Calculated properties

Nb3Sb (Pm-3n), -1% uniaxial strain along [001] / r2SCAN meta-GGA / density of states within about 0.2 eV of the Fermi energy: 0.496 states/eV per atom / strain energy per atom: 1.857 meV/atom / tension-positive uniaxial stress: -3.027 GPa
tetragonal Lu$_2$CuO$_4$ (I4/mmm, tetragonal) / PBEsol+SOC / density of states within about 0.2 eV of the Fermi energy: 0.096 states/eV per atom
cubic Sr$_2$Ir (Fm$\bar{3}$m, cubic) / r2SCAN meta-GGA / density of states within about 0.2 eV of the Fermi energy: 0.887 states/eV per atom / average v$_F$: 3.568 10⁵ m/s
trigonal Si$_4$CGe$_3$ (P3m1, trigonal) / r2SCAN meta-GGA / density of states within about 0.2 eV of the Fermi energy: 0.103 states/eV per atom / polycrystalline shear modulus in the Voigt-Reuss-Hill approximation: 58.48 GPa / Young's modulus E in the Hill approximation: 145.3 GPa / elastic stiffness constant C$_{11}$: 160.3 GPa / elastic stiffness constant C$_{12}$: 66.98 GPa / elastic stiffness constant C$_{13}$: 36.14 GPa
ZrPt6Ag (P4/mmm), -2.4% biaxial strain in the (001) plane / vdW-DF / density of states within about 0.2 eV of the Fermi energy: 0.800 states/eV per atom
tetragonal YbCuIn$_5$ (P4/mmm, tetragonal) / SCAN+rVV10 (remark: doubtful) / density of states within about 0.2 eV of the Fermi energy: 0.344 states/eV per atom
monoclinic Ag$_4$Sn (C2/m, monoclinic), +3.6% biaxial strain in the (100) plane / rSCAN / density of states within about 0.2 eV of the Fermi energy: 0.256 states/eV per atom
trigonal Zn$_2$InSb$_2$ (P$\bar{3}$m1, trigonal) / r2SCAN+SOC / density of states within about 0.2 eV of the Fermi energy: 0.319 states/eV per atom
tetragonal Ni$_2$GeSi (P4/nmm, tetragonal) / HSE06 hybrid DFT / density of states within about 0.2 eV of the Fermi energy: 0.223 states/eV per atom
Ir2CuAl (P4/mmm) / DFT-LDA / density of states within about 0.2 eV of the Fermi energy: 0.920 states/eV per atom / average v$_F$: 3.114 10⁵ m/s
rhombohedral Pt$_4$GeTe$_5$ (R$\bar{3}$m, rhombohedral), +2.4% biaxial strain in the (11-20) plane / v2-sregTM / density of states within about 0.2 eV of the Fermi energy: 0.496 states/eV per atom
monoclinic PdCrTe$_4$ (P2/m, monoclinic) / HLE17 / density of states within about 0.2 eV of the Fermi energy: 0.425 states/eV per atom / spin polarization near E$_F$: 12.07 % / largest local spin magnetic moment μ$_{spin}$: 3.602 Bohr magnetons